First-principles data

- RhAuSn4 [Pbam]: r2SCAN electron occupation of the 5p subshell per tin atom 2.5, centre of gravity of the occupied Sn 5p states with respect to the Fermi energy -3.55 eV
- orthorhombic cesium silver bismuth antimonide Cs4Ag2BiSb [Amm2]: r²SCAN+rVV10 electron occupation of the 6p subshell per bismuth atom 4.5, band center ε_6p − E_VBM of occupied Bi states -0.80 eV, electron occupation of the 5s subshell per antimony atom 1.8, band center ε_5s − E_VBM of occupied Sb states -8.03 eV, electron occupation of the 5p subshell per antimony atom 4.5, band center ε_5p − E_VBM of occupied Sb states -0.88 eV
- cubic lanthanum tin carbide La6Sn2C [Fm-3m]: r2SCAN electron occupation of the 5p subshell per tin atom 3.0, centre of gravity of the occupied Sn 5p states with respect to the Fermi energy -1.92 eV, electron occupation of the 2p subshell per carbon atom 2.9, centre of gravity of the occupied C 2p states with respect to the Fermi energy -2.63 eV
- Y3Ru3Ga [Cmcm]: r2SCAN electron occupation of the 4d subshell per yttrium atom 1.9, centre of gravity of the occupied Y 4d states with respect to the Fermi energy -2.15 eV, electron occupation of the 4d subshell per ruthenium atom 7.4, centre of gravity of the occupied Ru 4d states with respect to the Fermi energy -2.25 eV, electron occupation of the 4s subshell per gallium atom 1.2, centre of gravity of the occupied Ga 4s states with respect to the Fermi energy -6.93 eV
- orthorhombic YPdPtAu intermetallic [Pmmm]: r2SCAN electron occupation of the 4d subshell per yttrium atom 2.1, centre of gravity of the occupied Y 4d states with respect to the Fermi energy -4.07 eV, electron occupation of the 4d subshell per palladium atom 9.3, centre of gravity of the occupied Pd 4d states with respect to the Fermi energy -3.55 eV, electron occupation of the 5d subshell per platinum atom 9.1, centre of gravity of the occupied Pt 5d states with respect to the Fermi energy -3.67 eV
- cubic MgInGa4 intermetallic [F-43m]: r2SCAN electron occupation of the 5s subshell per indium atom 1.4, centre of gravity of the occupied In 5s states with respect to the Fermi energy -4.12 eV, electron occupation of the 5p subshell per indium atom 1.7, centre of gravity of the occupied In 5p states with respect to the Fermi energy -3.95 eV, electron occupation of the 4s subshell per gallium atom 1.2, centre of gravity of the occupied Ga 4s states with respect to the Fermi energy -5.57 eV
- monoclinic barium bismuth fluoride BaBi2F8 [C2/m]: r2SCAN electron occupation of the 2p subshell per fluorine atom 5.7, band center ε_2p − E_VBM of occupied F states -2.79 eV
- C6H6CaCl2N2O [Pc]: r²SCAN+rVV10 electron occupation of the 1s subshell per hydrogen atom 0.6, band center ε_1s − E_VBM of occupied H states -5.60 eV, electron occupation of the 3p subshell per chlorine atom 5.8, band center ε_3p − E_VBM of occupied Cl states -0.77 eV
- ScNiRuAl [F-43m]: r2SCAN electron occupation of the 3p subshell per aluminum atom 2.3, centre of gravity of the occupied Al 3p states with respect to the Fermi energy -3.38 eV
- cubic ZrCoRhAl intermetallic [F-43m]: r2SCAN electron occupation of the 3p subshell per aluminum atom 2.4, centre of gravity of the occupied Al 3p states with respect to the Fermi energy -3.23 eV
- hexagonal HfZrCS [P63mc]: r2SCAN electron occupation of the 5d subshell per hafnium atom 2.9, electron occupation of the 4d subshell per zirconium atom 3.0, centre of gravity of the occupied Zr 4d states with respect to the Fermi energy -3.69 eV, electron occupation of the 2p subshell per carbon atom 3.3, centre of gravity of the occupied C 2p states with respect to the Fermi energy -3.84 eV, electron occupation of the 3p subshell per sulfur atom 4.6
- TaRhS4 [Pmn21]: r²SCAN+rVV10 electron occupation of the 4d subshell per rhodium atom 7.7, band center ε_4d − E_VBM of occupied Rh states -3.08 eV, electron occupation of the 5d subshell per tantalum atom 3.6, electron occupation of the 3p subshell per sulfur atom 4.4, band center ε_3p − E_VBM of occupied S states -3.22 eV
- orthorhombic La2RhIn3 intermetallic [Pmm2]: r2SCAN electron occupation of the 5s subshell per indium atom 1.1, centre of gravity of the occupied In 5s states with respect to the Fermi energy -5.71 eV, electron occupation of the 5p subshell per indium atom 2.0, centre of gravity of the occupied In 5p states with respect to the Fermi energy -2.07 eV
- Ta4GaSi [P4/mcc]: r2SCAN electron occupation of the 3p subshell per silicon atom 2.9, centre of gravity of the occupied Si 3p states with respect to the Fermi energy -4.48 eV
- monoclinic Au3GaSn intermetallic [C2/m]: r2SCAN electron occupation of the 5d subshell per gold atom 9.6, centre of gravity of the occupied Au 5d states with respect to the Fermi energy -4.94 eV, electron occupation of the 4s subshell per gallium atom 1.4, centre of gravity of the occupied Ga 4s states with respect to the Fermi energy -6.67 eV, electron occupation of the 4p subshell per gallium atom 2.3, centre of gravity of the occupied Ga 4p states with respect to the Fermi energy -4.07 eV
- monoclinic barium lanthanum oxide Ba3LaO4 [C2/m]: r2SCAN electron occupation of the 2p subshell per oxygen atom 5.1, centre of gravity of the occupied O 2p states with respect to the Fermi energy -4.33 eV
- tetragonal barium zinc indium silicide Ba2Zn4InSi3 [P-4m2]: r2SCAN electron occupation of the 5p subshell per barium atom 6.0, centre of gravity of the occupied Ba 5p states with respect to the Fermi energy -13.38 eV, electron occupation of the 3d subshell per zinc atom 10, centre of gravity of the occupied Zn 3d states with respect to the Fermi energy -7.48 eV, electron occupation of the 5s subshell per indium atom 1.5, centre of gravity of the occupied In 5s states with respect to the Fermi energy -5.41 eV
- tetragonal cadmium gold oxide CdAu2O4 [I41/a]: r2SCAN electron occupation of the 4d subshell per cadmium atom 9.9, band center ε_4d − E_VBM of occupied Cd states -6.67 eV, electron occupation of the 5d subshell per gold atom 8.8, band center ε_5d − E_VBM of occupied Au states -4.15 eV, electron occupation of the 2p subshell per oxygen atom 5.0, band center ε_2p − E_VBM of occupied O states -3.29 eV
- tetragonal Ta2NiRu intermetallic [I4/mmm]: r2SCAN electron occupation of the 5d subshell per tantalum atom 4.0, centre of gravity of the occupied Ta 5d states with respect to the Fermi energy -2.77 eV, electron occupation of the 3d subshell per nickel atom 8.8, centre of gravity of the occupied Ni 3d states with respect to the Fermi energy -2.20 eV, electron occupation of the 4d subshell per ruthenium atom 7.3, centre of gravity of the occupied Ru 4d states with respect to the Fermi energy -3.11 eV
- tetragonal CoPt12Sn3 intermetallic [P4/mmm]: r2SCAN electron occupation of the 5p subshell per tin atom 2.5, centre of gravity of the occupied Sn 5p states with respect to the Fermi energy -5.38 eV
- HfTa4Mo5 [P4/mmm]: r2SCAN electron occupation of the 5d subshell per hafnium atom 3.0, centre of gravity of the occupied Hf 5d states with respect to the Fermi energy -1.67 eV, electron occupation of the 5d subshell per tantalum atom 3.9, centre of gravity of the occupied Ta 5d states with respect to the Fermi energy -2.03 eV, electron occupation of the 4d subshell per molybdenum atom 5.3, centre of gravity of the occupied Mo 4d states with respect to the Fermi energy -1.87 eV
- ZrTiMn2 [P4/mmm]: r2SCAN electron occupation of the 4d subshell per zirconium atom 3.3, centre of gravity of the occupied Zr 4d states with respect to the Fermi energy -1.89 eV, electron occupation of the 3d subshell per titanium atom 3.0, centre of gravity of the occupied Ti 3d states with respect to the Fermi energy -1.55 eV, electron occupation of the 3d subshell per manganese atom 5.7, centre of gravity of the occupied Mn 3d states with respect to the Fermi energy -2.44 eV
- monoclinic Au6GaAl2 intermetallic [C2/c]: r2SCAN electron occupation of the 5d subshell per gold atom 9.6, centre of gravity of the occupied Au 5d states with respect to the Fermi energy -5.01 eV, electron occupation of the 4s subshell per gallium atom 1.4, centre of gravity of the occupied Ga 4s states with respect to the Fermi energy -6.55 eV, electron occupation of the 4p subshell per gallium atom 2.3, centre of gravity of the occupied Ga 4p states with respect to the Fermi energy -4.15 eV
- orthorhombic Ba2ZnBi2 intermetallic [Cmc21]: r²SCAN+rVV10 electron occupation of the 6p subshell per bismuth atom 4.7, band center ε_6p − E_VBM of occupied Bi states -1.60 eV
- monoclinic C12H8Ag2N8O6 [C2/c]: r²SCAN+rVV10 electron occupation of the 4d subshell per silver atom 9.8, band center ε_4d − E_VBM of occupied Ag states -2.14 eV, electron occupation of the 2p subshell per carbon atom 2.4, band center ε_2p − E_VBM of occupied C states -6.13 eV, electron occupation of the 2p subshell per oxygen atom 4.5, band center ε_2p − E_VBM of occupied O states -3.95 eV
- monoclinic potassium neodymium niobium oxide KNd2NbO6 [C2/m]: r2SCAN electron occupation of the 3p subshell per potassium atom 5.9, band center ε_3p − E_VBM of occupied K states -11.98 eV, electron occupation of the 5d subshell per neodymium atom 1.2, band center ε_5d − E_VBM of occupied Nd states -2.27 eV, electron occupation of the 4d subshell per niobium atom 2.6, band center ε_4d − E_VBM of occupied Nb states -3.32 eV
- hexagonal CaCu4Ga6 intermetallic [P-6m2]: r2SCAN electron occupation of the 3d subshell per copper atom 9.7, centre of gravity of the occupied Cu 3d states with respect to the Fermi energy -3.82 eV, electron occupation of the 4s subshell per gallium atom 1.2, centre of gravity of the occupied Ga 4s states with respect to the Fermi energy -6.39 eV, electron occupation of the 4p subshell per gallium atom 2.3, centre of gravity of the occupied Ga 4p states with respect to the Fermi energy -3.99 eV
- tetragonal MgTa2Rh3 intermetallic [P4/mmm]: r2SCAN electron occupation of the 5d subshell per tantalum atom 3.8, centre of gravity of the occupied Ta 5d states with respect to the Fermi energy -3.05 eV, electron occupation of the 4d subshell per rhodium atom 8.4, centre of gravity of the occupied Rh 4d states with respect to the Fermi energy -3.16 eV
- orthorhombic lanthanum palladium germanide La3PdGe3 [Imm2]: r2SCAN electron occupation of the 4s subshell per germanium atom 1.4, centre of gravity of the occupied Ge 4s states with respect to the Fermi energy -8.38 eV, electron occupation of the 4p subshell per germanium atom 2.9, centre of gravity of the occupied Ge 4p states with respect to the Fermi energy -2.29 eV
- tetragonal Zr4MnFe3 intermetallic [P4/mmm]: r2SCAN electron occupation of the 4d subshell per zirconium atom 3.2, centre of gravity of the occupied Zr 4d states with respect to the Fermi energy -2.02 eV, electron occupation of the 3d subshell per manganese atom 5.6, centre of gravity of the occupied Mn 3d states with respect to the Fermi energy -2.69 eV, electron occupation of the 3d subshell per iron atom 6.9, centre of gravity of the occupied Fe 3d states with respect to the Fermi energy -1.74 eV
- CsRb2Tl3F6 [C2/m]: r2SCAN electron occupation of the 5p subshell per cesium atom 5.9, band center ε_5p − E_VBM of occupied Cs states -6.53 eV, electron occupation of the 4p subshell per rubidium atom 5.9, band center ε_4p − E_VBM of occupied Rb states -8.80 eV, electron occupation of the 6s subshell per thallium atom 1.8, band center ε_6s − E_VBM of occupied Tl states -2.63 eV
- tetragonal palladium silver arsenide Pd5AgAs [P4/mmm]: r2SCAN electron occupation of the 4p subshell per arsenic atom 3.3, centre of gravity of the occupied As 4p states with respect to the Fermi energy -5.30 eV